First-principles data

We ran r²SCAN on Th5Ge4Se [Immm] and found that its bulk modulus is 93 GPa.
When cubic K₂TeCl₆ is calculated with r2SCAN+rVV10, the energy of formation is -1.51 eV/atom.